DFT results

| Formula | Case | Functional | Remark | Result |
|---|---|---|---|---|
| gas-phase ligand exchange Zn(CH3)2 + Zn(C2H5)2 → Zn(C2H5)(CH3) + Zn(C2H5)(CH3) | - | r²SCAN-D4//ωB97X-D3(BJ) | not checked against measurements | ΔH$_r$(T = 298 K) 0.2 kJ mol⁻¹ |
| gas-phase silylation Ni(tmeda)Cl2 + Si2H6 → Ni(tmeda)(SiH3)Cl + SiH3Cl | tmeda: tetramethylethylenediamine | ωB97M-V//ωB97X-D3(BJ) | not checked against measurements | ΔH$_r$(T = 298 K) 45.4 kJ mol⁻¹; Gibbs free energy of reaction at 100 °C and 1 bar 52.8 kJ mol⁻¹; Gibbs free energy of reaction at 200 °C and 1 bar 54.9 kJ mol⁻¹; Gibbs free energy of reaction at 300 °C and 1 bar 57.1 kJ mol⁻¹; Gibbs free energy of reaction at 400 °C and 1 bar 59.3 kJ mol⁻¹ |
| gas-phase reaction SiMe3(NHEt) → SiHMe3 + HN=CHMe | - | r²SCAN-D4//PBE0-D3(BJ) | not checked against measurements | 298 K reaction enthalpy 145.2 kJ mol⁻¹ |
| gas-phase abstraction MoH2Cp2 + O → MoHCp2 + OH | - | PBE0-D3(BJ)//ωB97X-D3(BJ) | the same calculation in ωB97M-V missed its lab check on transition metals' reaction enthalpies | ΔH$_r$(T = 298 K) -151.4 kJ mol⁻¹ |